First-principles data

MACE-MPA-0 (machine-learned potential) gives Mg2Hg2Se3Te (space group R3m) a lowest optical phonon frequency at Γ (imaginary shown as negative) of 20.66 cm⁻¹. r2SCAN meta-GGA predicts that AlAs2In2N (space group P3m1) has a lowest optical phonon frequency at Γ (imaginary shown as negative) of 39.71 cm⁻¹. HSE06 hybrid DFT gives As3Ga2N3Sb4 (space group Pmm2) (on the lattice of Ga2Al4N3As3) a lowest optical phonon frequency at Γ (imaginary shown as negative) of -197.2 cm⁻¹. HSE06 hybrid DFT predicts that Ni2Si2Ta (space group I4/mmm) has a lowest optical phonon frequency at Γ (imaginary shown as negative) of 135.8 cm⁻¹. SevenNet-l3i5 (machine-learned potential) predicts that HfHgPd (space group P4/nmm) (on the lattice of MgHfPd) has a lowest optical phonon frequency at Γ (imaginary shown as negative) of 51.64 cm⁻¹. spline MEAM (force field) predicts that Ti (space group P6/mmm) (+2.4% uniaxial strain along [1-100], other dimensions held) has a lowest optical phonon frequency at Γ (imaginary shown as negative) of 120.7 cm⁻¹. DFT (PBEsol) predicts that Al2C4Ti3V3 (space group P-3m1) has a lowest optical phonon frequency at Γ (imaginary shown as negative) of 80.80 cm⁻¹, an ab-plane electron-phonon resistivity at 300 K of 14.62 μΩ cm, a c-axis resistivity due to electron-phonon scattering at 300 K of 139.6 μΩ cm, a λe-ph of 0.177 and an electron mean free path λ (300 K) of 11.51 nm. HSE06 hybrid DFT predicts that Mn3Pb (space group P6_3/mmc) (remark: doubtful) has a lowest optical phonon frequency at Γ (imaginary shown as negative) of 66.20 cm⁻¹. HSE06 hybrid DFT predicts that SiO2 (space group I4/m) has a lowest optical phonon frequency at Γ (imaginary shown as negative) of 242.3 cm⁻¹. HSE06 hybrid DFT gives InScZn (space group F-43m) a lowest optical phonon frequency at Γ (imaginary shown as negative) of 167.2 cm⁻¹. optPBE-vdW gives InS4Sb (space group P2/m) (-1.5% uniaxial strain along [010]) a lowest optical phonon frequency at Γ (imaginary shown as negative) of 67.15 cm⁻¹. r2SCAN meta-GGA predicts that Ga2MgSe4 (space group P-42m) has a lowest optical phonon frequency at Γ (imaginary shown as negative) of 81.47 cm⁻¹. r2SCAN meta-GGA predicts that KLiSnS2 (space group C2/m) (at 3 GPa) has a lowest optical phonon frequency at Γ (imaginary shown as negative) of 27.54 cm⁻¹. DFT (PBEsol) gives MgP2Sn2 (space group Cmc2_1) a lowest optical phonon frequency at Γ (imaginary shown as negative) of 44.29 cm⁻¹. DFT (PBEsol) gives Ir2Te4Zn (space group Fd-3m) a lowest optical phonon frequency at Γ (imaginary shown as negative) of 67.06 cm⁻¹ and a linear birefringence (e-ray index minus o-ray index) of 0.000. DFT (PBEsol) predicts that AlPt2SnSr (space group I-4m2) has a lowest optical phonon frequency at Γ (imaginary shown as negative) of 80.07 cm⁻¹, an ab-plane electron-phonon resistivity at 300 K of 11.50 μΩ cm, a c-axis resistivity due to electron-phonon scattering at 300 K of 25.21 μΩ cm, a λe-ph of 0.395 and an electron mean free path λ (300 K) of 8.920 nm. HSE06+D3 predicts that Al2BrIS2 (space group Cm) has a lowest optical phonon frequency at Γ (imaginary shown as negative) of 34.68 cm⁻¹. r2SCAN meta-GGA gives In2Te (space group R-3m) (at 2 GPa) a lowest optical phonon frequency at Γ (imaginary shown as negative) of 51.09 cm⁻¹. r2SCAN meta-GGA gives BeCd4SSe4 (space group Imm2) a lowest optical phonon frequency at Γ (imaginary shown as negative) of 32.11 cm⁻¹, a mean κ_lat (T = 300 K) of 3.066 W/mK and a lattice thermal conductivity (κxx + κyy + κzz)/3 at 300 K with one isotope per element of 3.103 W/mK. PET-OMat-S+D3(BJ) (machine-learned potential) gives AsISrZn (space group R-3m) (on the lattice of CaZnAsI) a lowest optical phonon frequency at Γ (imaginary shown as negative) of 29.50 cm⁻¹. CHGNet 0.3.0 (machine-learned potential) gives Cd2Te3Zn (space group P3m1) a lowest optical phonon frequency at Γ (imaginary shown as negative) of 10.86 cm⁻¹. DFT (PBEsol) gives Sc2InAlN4 (space group Cmmm) a lowest optical phonon frequency at Γ (imaginary shown as negative) of 137.2 cm⁻¹. r2SCAN meta-GGA gives Mg2Si (space group Fm-3m) (+3% biaxial strain in the (110) plane, other dimensions held) a lowest optical phonon frequency at Γ (imaginary shown as negative) of 236.1 cm⁻¹. MACE-MPA-0 (machine-learned potential) predicts that ordered Hf0.75Zr0.25 (space group Pm-3m) has a lowest optical phonon frequency at Γ (imaginary shown as negative) of 80.17 cm⁻¹. r2SCAN meta-GGA predicts that AlB3N3Sb (space group R3m) (on the lattice of AlB3N3As) has a lowest optical phonon frequency at Γ (imaginary shown as negative) of 59.83 cm⁻¹. DFT (PBEsol) gives GeO8Ti2Zr (space group I-4) a lowest optical phonon frequency at Γ (imaginary shown as negative) of 132.7 cm⁻¹. PET-OMAD-S (machine-learned potential) gives As4SiSnZn2 (space group I-42m) (-1.6% biaxial strain in the (001) plane) a lowest optical phonon frequency at Γ (imaginary shown as negative) of 64.44 cm⁻¹. PET-OMat-S (machine-learned potential) gives Al2Ga2N3P (space group P3m1) (at 5 GPa) a lowest optical phonon frequency at Γ (imaginary shown as negative) of 92.59 cm⁻¹. DFT (PBEsol) gives GaNiTi (space group P-62m) (+1% biaxial strain in the (10-10) plane) a lowest optical phonon frequency at Γ (imaginary shown as negative) of 128.3 cm⁻¹. rVV10 predicts that Sc2SSe2 (space group R-3m) has a lowest optical phonon frequency at Γ (imaginary shown as negative) of 63.39 cm⁻¹. HSE06 hybrid DFT predicts that CuTaTi (space group P4/nmm) (at 3 GPa) has a lowest optical phonon frequency at Γ (imaginary shown as negative) of 105.0 cm⁻¹. GAM gives La2O2PSbZn2 (space group P4mm) a lowest optical phonon frequency at Γ (imaginary shown as negative) of 37.56 cm⁻¹.